| crystal | case | theory | remark | result |
|---|---|---|---|---|
| the reaction SiICH2CHCH2* → SiCH2CHCH2* + I* on Ni/Si-terminated NiSi(010) (axes b < a < c) | - | optB88-vdW//rev-vdW-DF2 | not checked against measurements | reaction energy (each species adsorbed separately) -0.02 eV |
| the reaction CH3C(CH2)OH* → CH3C(CH2)O* + H* on Pt(111) | - | rev-vdW-DF2 | not checked against measurements | reaction energy (each species adsorbed separately) 0.12 eV |
| HfH(NH2)(ads) → HfH(ads) + NH2(ads) on mixed-terminated (Hf/N) HfN(100) | - | r2SCAN+rVV10//rev-vdW-DF2 | this method puts whole depositions too far uphill | reaction energy (each species adsorbed separately) 1.24 eV |
| reaction Ru(acac)2(CO)2* + O* → Ru(CH3C(O)CHC(CH2)O)(acac)(CO)2* + OH* on Ru(10-15) | acac: acetylacetonate | optB88-vdW//rev-vdW-DF2 | this method puts whole depositions too far uphill | reaction energy (each species adsorbed separately) -1.36 eV |
| α-cristobalite SiO2(101) with 4.9 single silanols per nm² | reaction O-AlMeCl* + OH → O-AlMe(OH)* + Cl (ligand's substitution by a radical; following O-H* + AlMe2Cl → O-AlMeCl* + CH4; the grafted Al is bonded to one O and one OH of the surface), 1.63 nm² cell | r2SCAN+rVV10 | not checked against measurements | reaction energy (from the separated reactants to the separated products) -0.51 eV; reaction energy (from the separated reactants to the adsorbed products, before desorption) -1.05 eV; desorption energy of the gaseous product 0.55 eV |
| reaction Al(dmap)* → Al* + dmap* on Al-terminated Ni2Al3(10-11) | dmap: 1-dimethylamino-2-propoxide | rev-vdW-DF2 | this method puts whole depositions too far uphill | reaction energy (each species adsorbed separately) -0.38 eV |
| clean Ta(110) | reaction Cl* + SiMe3* → SiMe3Cl (ligand's removal by a reducing agent's fragment; following SiMe3Cl → SiMe3* + Cl*; the grafted Si is bonded to three Ta of the surface), 1.23 nm² supercell | RPBE//r2SCAN+rVV10 | not checked against measurements | reaction energy (to the separated products) 1.15 eV |
| OH-terminated anatase TiO2(001) with 4.7 terminal OH groups per nm² | reaction O-H* + Si2Cl6 → O-Si(SiCl3)Cl2* + HCl (first ligand exchange; SiCl3 = trichlorosilyl), 1.28 nm² supercell | rev-vdW-DF2//r2SCAN+rVV10 | not checked against measurements | reaction energy (from the separated reactants to the separated products, at the best site found) -0.52 eV |
| H-passivated InN(0001), except at the reaction site | reaction CH3* + H* → CH4(g) (recombinative desorption) at two neighbouring top atoms (In-CH3 and In-H), 3/4 ML H, 1.30 nm² supercell | r2SCAN+rVV10 | not checked against measurements; its electronic state is in doubt | reaction energy (to the adsorbed products, before desorption) 0.17 eV; desorption energy of the gaseous product 0.27 eV |
| bond-breaking step CH3OH* → CH3O* + hydrogen adatom on iridium (111) with a preadsorbed CO density of 3.9 nm⁻² | supercell area of 1.03 nm² | RPBE//rev-vdW-DF2 | not checked against measurements | reaction energy (each species adsorbed separately) 0.45 eV |
| reaction Ru(acac)2(CO)2* → Ru(acac)2(CO)* + CO* on Al/Ru-terminated RuAl(110) | acac: acetylacetonate | r2SCAN+rVV10//rev-vdW-DF2 | this method puts whole depositions too far uphill; the slab's lower magnetic state isn't used | reaction energy (each species adsorbed separately) -1.41 eV |
| surface step from the adsorbed cyclopentadienyl ring to the CHCHCHCHCH adsorbate on rhodium (100) | - | rev-vdW-DF2 | not checked against measurements | reaction energy (each species adsorbed separately) 0.54 eV |
| a-AlOF | ligand transfer F* + Zn(C2H5)2 → C2H5* + ZnF(C2H5), which hands C2H5 to a top Al atom (originally bonded to 4 F and 2 O), 1.39 nm² supercell | RPBE//r2SCAN+rVV10 | not checked against measurements; one site of one small amorphous model; the ligand ends on another atom; the starting site has a lower form | reaction energy (from the separated reactants to the separated products) 1.33 eV; desorption energy of the gaseous product -0.30 eV |
| CoCl2* dissociation into CoCl* and Cl* on Si-terminated CoSi2(111) with 6.3 preadsorbed I atoms per nm² | supercell area of 1.12 nm² | RPBE//rev-vdW-DF2 | this method puts whole depositions too far uphill; the layer rearranges into a lower form than its reference; the layer has a lower arrangement that the search missed | reaction energy (each species adsorbed separately) -0.47 eV |
| GeS2 (amorphous) | reaction S-S + H2O → S-OH + H-S of one molecule with one S-S bond, single 2.06 Å S–S bond, a low-TS choice, attacked S linked to 1 S and 1 Ge, leaving S linked to 1 S and 1 Ge at an angle of 100° to the bond | r2SCAN on r2SCAN+rVV10 geometries | the same calculation in r2SCAN+rVV10 missed its lab check on reaction energies; a learned potential made the glass | reaction energy (from the free gas and the empty glass, negative if favourable) 1.06 eV |
| amorphous HfSiO4 | reaction Hf-O + H2S → Hf-SH + H-O of one molecule with one Hf-O bond, mean over 3 typical bonds | rev-vdW-DF2 on r2SCAN+rVV10 geometries | the same calculation in r2SCAN+rVV10 missed its lab check on reaction energies; a learned potential made the glass; the search is unsure in glasses with a metal; many such bonds gave no path; at some sites the attacked bond doesn't fully break; at some sites it includes a lasting rearrangement of the glass | reaction energy (from the free gas and the empty glass, negative if favourable) 0.93 eV |